DFT results

Within r2SCAN meta-GGA, PbVS2 [P6_3/mmc] ((11-20) in-plane biaxial strain of -3%, no out-of-plane cell relaxation) is found to have a strain-induced change in total energy of 26.74 meV atom⁻¹ and a mean biaxial stress (tension positive) of -7.426 GPa.

Within MACE-MPA-0 (machine-learned potential), Na4RuPtSb4 [C2/m] (+0.75% uniaxial strain along [010]) is found to have a strain-induced change in total energy of 0.178 meV atom⁻¹ and an applied uniaxial stress (σ > 0 for tension) of 0.297 GPa.

Sn2Pb3Se2Te3 [I4mm] (+3% strain along the [110] axis, no transverse cell relaxation) was studied in PET-MAD-S 1.6 (machine-learned potential), where its strain-induced change in total energy equals 8.318 meV atom⁻¹ and its applied uniaxial stress (σ > 0 for tension) equals 2.629 GPa.

Within DFT (PBE), ordered Cd0.5Zn0.5O [Cm] ((001) in-plane biaxial strain of -3%, no out-of-plane cell relaxation) (remark: doubtful) is found to have a strain-induced change in total energy of 20.09 meV atom⁻¹.

Within DFT (PBE), Sn3GeSi2N8 [Pm] ((001) in-plane biaxial strain of +1.5%) is found to have a strain-induced change in total energy of 3.756 meV atom⁻¹ and a mean biaxial stress (tension positive) of 3.007 GPa.

HgGeO3 [R32] (-3% biaxial strain in the (0001) plane) was studied in DFT (PBEsol), where its strain-induced change in total energy equals 25.97 meV atom⁻¹ and its mean biaxial stress (tension positive) equals -11.74 GPa.

CuPt-ordered InP0.5As0.5 (-0.5% axial strain in the [0001] direction) was studied in GFN1-xTB (tight binding), where its strain-induced change in total energy equals 0.145 meV atom⁻¹ and its applied uniaxial stress (σ > 0 for tension) equals -0.337 GPa.

Within SevenNet-0 (machine-learned potential), antiperovskite Na3OI ((001) in-plane biaxial strain of -1.2%) is found to have a strain-induced change in total energy of 1.339 meV atom⁻¹ and a mean biaxial stress (tension positive) of -0.869 GPa.